DFT results

ScHoS3 in Pnma (evaluated at temperature T = 300 K) was studied in r2SCAN, where its lattice contribution to the thermal conductivity parallel to a equals 2.1 W/m-K, its lattice contribution to the b-axis thermal conductivity equals 2.1 W/m-K and its c-axis phonon thermal conductivity k_ph equals 1.8 W/m-K.

Within r²SCAN+U, TiMn3O8 in P63mc (evaluated at temperature T = 300 K) is found to have a lattice contribution to the thermal conductivity parallel to a of 25 W/m-K, a lattice contribution to the b-axis thermal conductivity of 25 W/m-K and a c-axis phonon thermal conductivity k_ph of 16 W/m-K.

Within r2SCAN, AlGeO3 in P-31m (evaluated at temperature T = 300 K) is found to have a lattice contribution to the thermal conductivity parallel to a of 50 W/m-K, a lattice contribution to the b-axis thermal conductivity of 50 W/m-K and a c-axis phonon thermal conductivity k_ph of 33 W/m-K.

Within r2SCAN, EuCdB5O10 in P21/c (at 600 K) is found to have a κ_L of 2.0 W/m-K, an isotope-pure lattice thermal conductivity (LTC) of 2.1 W/m-K, a polycrystalline lattice thermal conductivity (100 nm grain size) of 1.8 W/m-K, a phononic thermal diffusivity of 0.58 mm²/s, a heat capacity at constant volume (C_v) of 3.53 MJ/(m³ K) and a heat-capacity-weighted anharmonic linewidth-to-frequency ratio in percent of 2.5.

Within r2SCAN, Tb2SrO4 in Pnma (evaluated at temperature T = 600 K) is found to have a lattice contribution to the thermal conductivity parallel to a of 1.6 W/m-K, a lattice contribution to the b-axis thermal conductivity of 3.3 W/m-K and a c-axis phonon thermal conductivity k_ph of 1.5 W/m-K.

Within r2SCAN, α-PbO2-type SnO2 in Pbcn (at 600 K) is found to have a lattice contribution to the thermal conductivity parallel to a of 12 W/m-K, a lattice contribution to the b-axis thermal conductivity of 11 W/m-K and a c-axis phonon thermal conductivity k_ph of 14 W/m-K.

ZrGeTeSe3 in Cmc21 (at 600 K) was studied in r²SCAN+rVV10, where its lattice contribution to the thermal conductivity parallel to a equals 4.8 W/m-K, its lattice contribution to the b-axis thermal conductivity equals 0.57 W/m-K and its c-axis phonon thermal conductivity k_ph equals 1.6 W/m-K.

AlSiO3 in P-31m (at 300 K) was studied in r2SCAN, where its κ_L equals 61 W/m-K, its isotope-pure lattice thermal conductivity (LTC) equals 61 W/m-K, its polycrystalline lattice thermal conductivity (100 nm grain size) equals 26 W/m-K, its phononic thermal diffusivity equals 26 mm²/s, its heat capacity at constant volume (C_v) equals 2.37 MJ/(m³ K) and its heat-capacity-weighted anharmonic linewidth-to-frequency ratio in percent equals 0.54.